Crystal, Symmetry, Theory, Remark, E_form [eV per atom]
intermetallic U2Nb, "I4/mmm, No. 139", PBEsol, -, 0.15
Na2Li2SeTe, "P4mm, No. 99", PBEsol, -, -1.07
hafnium tin oxide (Hf3SnO8), "P-4m2, No. 115", SCAN, doubtful: it includes the strain energy of another functional's geometry, -3.35
indium gallium antimonide (In3Ga2Sb5), "I-4m2, No. 119", SevenNet-l3i5 (machine-learned potential), -, -0.12
K3NaCl8F4, "I4/mmm, No. 139", PET-MAD-S 1.6 (machine-learned potential), -, -1.52
intermetallic Fe3Co4Ni5, "P4/mmm, No. 123", PBEsol, -, -0.04
tantalum cadmium bromide (Ta2CdBr6), "C2/m, No. 12", SOGGA, doubtful: it includes the strain energy of another functional's geometry, -0.78
Sc2AlInTe6, Cm, r2SCAN+D3(BJ), doubtful: it includes the strain energy of another functional's geometry, -0.88
BeHgZnCdS4, Cm, r2SCAN, -, -0.75
intermetallic Fe7Re6, "R-3m, No. 166", HSE06, doubtful, 0.15
calcium zinc nitride (Ca6Zn2N), "Fm-3m, No. 225", PBEsol, -, -0.34
Mn3Si2, R-3m, SCAN+rVV10, doubtful: it includes the strain energy of another functional's geometry, -0.13